[r2SCAN+rVV10] cubic LaTe(100) on top of cubic NaF(100), fit 2: shortest distance across = 2.73 Å, interface dipole = 1.88 eV
[r2SCAN+rVV10] α2-Ti3Al(10-10) on top of trigonal MgI2(0001): shortest distance across = 2.89 Å, interface dipole = 0.666 eV
[r2SCAN+rVV10] trigonal Ti2O(0001) on top of zinc-blende AlSb(110), fit 3: shortest distance across = 2.67 Å, interface dipole = 0.492 eV
[r2SCAN+rVV10] cubic Fe(110) on top of antifluorite Li2O(111): shortest distance across = 2.65 Å, interface dipole = 2.14 eV